Computed values

Compound, Space group, Case, Method, Result
orthorhombic Nb3MoCoNiCu2, "Pmm2, #25", -, HSE06, DOS near E_F (about ±0.4 eV) 0.484 states/eV per atom; DOS spin polarization near E_F 11.12 %; max. atomic spin moment m_s 1.844 μB
orthorhombic Cs2AgVS4, "Fddd, #70", "W replacing vanadium (W_V), 1 of 4 replaced", PBEsol, a 5.747 Å; unit-cell parameter b 13.97 Å; unit-cell parameter c 24.04 Å; average distance from the impurity site to the 4 nearest atoms 2.234 Å; volume change per atom 0.914 %